Calculated properties

Compound & Space group & System & Theory & Remark & Result \\
\hline
CuZn2WO6 & P1 & neutral O vacancy (site 1 of 6), 30-atom cell & r²SCAN+rVV10 & - & total spin moment per cell 1 μ_B; maximum spin magnetic moment on a single atom 0.479 μ_B \\
ordered W0.5Mo0.5S2 & P-6m2 & Bi incorporated on the S sublattice (BiS) (next to 3 Mo), 1 in 16 & rVV10 & - & total spin moment per cell 0.938 μ_B; maximum spin magnetic moment on a single atom 0.160 μ_B \\
In6N5As & P3m1 & neutral In vacancy (site 6 of 6), 36-atom cell & PBEsol+D3 & doubtful: the moment doesn't fit the electron count, so bands are partly filled on this k-mesh & total spin moment per cell 1.422 μ_B; maximum spin magnetic moment on a single atom 0.491 μ_B \\
CsNaTiO3 & Cmcm & Ga incorporated on the Ti sublattice (GaTi), 1 in 8 & mTASK & - & total spin moment per cell 1 μ_B; maximum spin magnetic moment on a single atom 0.772 μ_B \\
Ag2HgO4 & I4_1/a & Cd incorporated on the Ag sublattice (CdAg), 1 in 8 & LDA & - & total spin moment per cell 0.995 μ_B; maximum spin magnetic moment on a single atom 0.201 μ_B \\
Ag6SiSO8 & I4_1/amd & Nb incorporated on the Ag sublattice (NbAg) (5-fold site), 1 in 12 & rVV10 & doubtful & total spin moment per cell 0.473 μ_B; maximum spin magnetic moment on a single atom 0.501 μ_B \\
Mg2Cd3Se2Te3 & I-4m2 & Bi incorporated on the Mg sublattice (BiMg), 1 in 6 & TM & - & total spin moment per cell 0.947 μ_B; maximum spin magnetic moment on a single atom 0.290 μ_B \\
orthorhombic Cd2SnO4 & - & Mo incorporated on the Sn sublattice (MoSn), 1 in 4 & r²SCAN+D3(BJ) & doubtful: the moment doesn't fit the electron count, so bands are partly filled on this k-mesh & total spin moment per cell 1.812 μ_B; maximum spin magnetic moment on a single atom 1.120 μ_B \\
Mg2Zn5O7 & Imm2 & neutral Zn-site vacancy (VZn) (site 1 of 3), 28-atom cell & PBEsol & doubtful: the moment doesn't fit the electron count, so bands are partly filled on this k-mesh & total spin moment per cell 1.856 μ_B; maximum spin magnetic moment on a single atom 0.315 μ_B \\
Cs2ZrI3Cl3 & Fmm2 & Te substituting for Cl (site 2 of 2), 8.33% Te & SCAN & - & total spin moment per cell 1 μ_B; maximum spin magnetic moment on a single atom 0.426 μ_B \\
antifluorite Mg2C & - & Sn incorporated on the Mg sublattice (SnMg), 1 in 32 & DSH & doubtful & total spin moment per cell 0.500 μ_B; maximum spin magnetic moment on a single atom 0.048 μ_B \\
Cd4MnSe4Te & I-4 & neutral Se vacancy, 30-atom cell & PBEsol & - & total spin moment per cell 15 μ_B; maximum spin magnetic moment on a single atom 4.256 μ_B \\
AlSCl & P2_1/m & neutral native Cl interstitial (Cl_i), 48-atom cell & OFR2 & doubtful & total spin moment per cell 0.000 μ_B; maximum spin magnetic moment on a single atom 0.000 μ_B \\
Be4CoAl & F-43m & neutral Co-site vacancy (VCo), 48-atom cell & TM & doubtful: the moment doesn't fit the electron count, so bands are partly filled on this k-mesh & total spin moment per cell 0.555 μ_B; maximum spin magnetic moment on a single atom 0.076 μ_B \\
delafossite CuAlO2 & R-3m & Bi incorporated on the Cu sublattice (BiCu), 1 in 13 & vdW-DF-cx & - & total spin moment per cell 1.999 μ_B; maximum spin magnetic moment on a single atom 0.537 μ_B \\
Y2Fe3Al & R-3m & neutral Fe-on-Al antisite, 24-atom cell & LDA & doubtful & total spin moment per cell 20.45 μ_B \\
Ta2O5 & Pmmn & In incorporated on the Ta sublattice (InTa), 25% In & r2SCAN & doubtful: the moment doesn't fit the electron count, so bands are partly filled on this k-mesh & total spin moment per cell 1.267 μ_B; maximum spin magnetic moment on a single atom 0.849 μ_B \\
InVO4 & Pnc2 & neutral In-on-V antisite, 24-atom cell & PBEsol+U & - & total spin moment per cell 2 μ_B; maximum spin magnetic moment on a single atom 0.226 μ_B \\
ZnIn6SiN8 & P-42m & Al incorporated on the Si sublattice (AlSi), 1 in 4 & HSE06 & doubtful & total spin moment per cell 1 μ_B \\
Mg4Zn4S5Te3 & P3m1 & Bi substituting for Te (site 3 of 3), 1 in 9 & DD-r²SCANH & doubtful & total spin moment per cell 0.000 μ_B; maximum spin magnetic moment on a single atom 0.000 μ_B \\
monazite-type CaSeO4 & - & F incorporated on the O sublattice (FO) (site 4 of 4), 1 in 16 & PBEsol & - & total spin moment per cell 1 μ_B; maximum spin magnetic moment on a single atom 0.240 μ_B \\
Ga3PAs2 & P3m1 & neutral P-on-Ga antisite (site 2 of 6), 36-atom cell & r2SCAN & doubtful & total spin moment per cell 0.001 μ_B; maximum spin magnetic moment on a single atom 0.000 μ_B \\
Cs3CoH6 & Fm-3m & neutral H-site vacancy (VH), 30-atom cell & PBEsol & - & total spin moment per cell 1 μ_B; maximum spin magnetic moment on a single atom 0.610 μ_B \\
InNbO4 & P2/c & Pt substituting for In, 1 in 8 & AM05 & - & total spin moment per cell 1 μ_B; maximum spin magnetic moment on a single atom 0.511 μ_B \\